Calculated properties

- ZrMoGa4 (C2/m, monoclinic): r²SCAN enthalpy of formation -0.31 eV atom⁻¹
- Ca7Ta16TeO48 (Cm, monoclinic): r2SCANh magnetic moment 0.00 μB per atom
- PdRhTe4 (P21/c): r2SCAN+rVV10 volume 23.5 A^3/atom
- KCuU2V2O12 (Pc, monoclinic): r²SCAN ion-clamped dielectric constant (r²SCAN) 4.98
- Ba2BiNbO6 (130) surface (Cmc21, orthorhombic): r²SCAN valence band maximum below the vacuum level 4.56 eV
- MgScHf2N4 (Pmma): r²SCAN enthalpy of formation -1.90 eV atom⁻¹
- Mg2Be6Te3Se5 (P1, triclinic): a search for surface states (r2SCAN+rVV10) (remark: may differ on a face or cut of like energy) computed band gap of the surface at the semilocal level 2.50 eV
- Cu4Zr3Te6 (C2/m, monoclinic): r2SCAN+rVV10 enthalpy of formation -0.55 eV atom⁻¹